DFT-r2SCAN run on a-In-Ga-O (In:Ga = 1:5) containing an H_i defect, charge -1, H coordinated to Ga at 1.54 Å, nearest-neighbour O of H at 2.56 Å (remark: a learned potential made the glass; this method's wavenumbers just missed their lab check) finished: largest harmonic wavenumber of the hydrogen vibrations = 2008 cm⁻¹, H Bader charge = -0.37 e
DFT-r2SCAN run on H at an O vacancy site in amorphous Ga Zn oxide with Ga and Zn in the atomic ratio 1:2, charge state +1, H bonded to Ga (1.58 Å) and Zn (2.12 Å), closest O 2.56 Å away from H (remark: a learned potential made the glass; this method's wavenumbers just missed their lab check) finished: largest harmonic wavenumber of the hydrogen vibrations = 1799 cm⁻¹, H Bader charge = -0.44 e
DFT-r2SCAN run on single hydrogen atom at an oxygen vacancy site in amorphous In-Ga-Zn oxide, cation ratio In:Ga:Zn = 3:2:1, two H–Ga bonds (1.57 Å, 2.02 Å), first O neighbour of H at 2.36 Å, defect in the +1 charge state (remark: a learned potential made the glass; this method's wavenumbers just missed their lab check) finished: largest harmonic wavenumber of the hydrogen vibrations = 1855 cm⁻¹, H Bader charge = -0.42 e
DFT-r2SCAN run on an O vacancy holding one H in amorphous In-Ga oxide (In:Ga = 1:2), charge +1, with H bonded to Ga at 1.60 Å, In at 2.05 Å, Ga at 2.12 Å, and 2.47 Å from the nearest O (remark: a learned potential made the glass; this method's wavenumbers just missed their lab check) finished: largest harmonic wavenumber of the hydrogen vibrations = 1782 cm⁻¹, H Bader charge = -0.48 e